{"compound": "indium mononitride (InN)", "system": "(11-20) face, 3.6 Å film", "method": "PW91", "IP [eV]": 5.5}
{"compound": "Si₂CO₂", "space_group": "I-4m2, no. 119", "system": "two-dimensional (2D) nanosheet, 2 layers", "method": "revPBE+D3(BJ)", "IP [eV]": 7.1}
{"compound": "AlBN₂", "system": "(11-20) thin film, about 9 Å thick ({110} on the underlying cubic axes), with Sb for the outermost N", "method": "PBE", "IP [eV]": 4.7}
{"compound": "GeBi₂Se₂Te₂", "space_group": "R3m, no. 160", "system": "two-dimensional (2D) nanosheet, 1 layer", "method": "PBE", "remark": "doubtful", "IP [eV]": 5.9}
{"compound": "Si₃C₂Ge (100) surface", "space_group": "Imm2, no. 44", "system": "6.4 Å film", "method": "PBEsol", "IP [eV]": 5.1}
{"compound": "β-GaAlO₃ (100) surface", "space_group": "C2/m, no. 12", "system": "11.8 Å film", "method": "WC", "IP [eV]": 7.0}
{"compound": "moly disulfide (MoS₂)", "system": "substitutional iron impurity at the molybdenum site in a sheet, 25% Fe", "method": "LDA", "IP [eV]": 5.2}
{"compound": "CaAl₂Si₂ (11-20) surface", "space_group": "P-3m1, no. 164", "system": "8.3 Å film", "method": "PBE", "IP [eV]": 3.9}
{"compound": "InGa2PAs2", "space_group": "P3m1", "system": "(11-20) surface, 8.1 Å film", "method": "PBEsol", "IP [eV]": 5.1}
{"compound": "InGaAlAs₃", "system": "(100) thin film, about 8 Å thick ({100} on the underlying tetragonal axes), with P for the outermost As", "method": "PBEsol", "IP [eV]": 5.2}
{"compound": "In₂AlAsSb₂ (11-20) surface", "space_group": "P3m1, no. 156", "system": "6.7 Å film", "method": "PBEsol", "IP [eV]": 4.8}
{"compound": "B3N2As", "space_group": "Imm2", "system": "(100) surface, 5.7 Å film", "method": "PBE", "IP [eV]": 5.8}